* orthorhombic copper iron oxide (CuFe2O4) in Imma, #74, transition: Néel: HSE06 fit to orders mean-field Néel temperature by the fit to orders in HSE06 872 K, Curie-Weiss temperature by the fit to orders in HSE06 -865 K
* tetragonal chromium selenide (CrSe) in I4/mmm, #139, transition: Néel: HSE06 fit to orders mean-field Néel temperature by the fit to orders in HSE06 1891 K, Curie-Weiss temperature by the fit to orders in HSE06 -2666 K, magnon bandwidth by the fit to orders in HSE06 275 meV, magnon speed by the fit to orders in HSE06 74.5 km/s [experiment: CrSe (P63/mmc): Curie-Weiss temperature -300 K (approximate)]
* rhombohedral manganese oxide (MnO) in R-3m, #166, transition: Néel: HSE06 fit to orders mean-field Néel temperature by the fit to orders in HSE06 262 K, Curie-Weiss temperature by the fit to orders in HSE06 -619 K, magnon bandwidth by the fit to orders in HSE06 42 meV, magnon speed by the fit to orders in HSE06 15.7 km/s [experiment: MnO (fcc, Fm-3m): Curie-Weiss temperature -610 K]
* tetragonal titanium technetium oxide (TiTcO4) in I41md, #109, transition: Néel: HSE06 fit to orders mean-field Néel temperature by the fit to orders in HSE06 235 K, Curie-Weiss temperature by the fit to orders in HSE06 -409 K, magnon bandwidth by the fit to orders in HSE06 44 meV, magnon speed by the fit to orders in HSE06 10.3 km/s
* monoclinic iron molybdenum oxide (Fe2MoO6) in Cc, #9, transition: Néel: HSE06 fit to orders mean-field Néel temperature by the fit to orders in HSE06 548 K, Curie-Weiss temperature by the fit to orders in HSE06 -555 K, magnon bandwidth by the fit to orders in HSE06 84 meV, magnon speed by the fit to orders in HSE06 14.2 km/s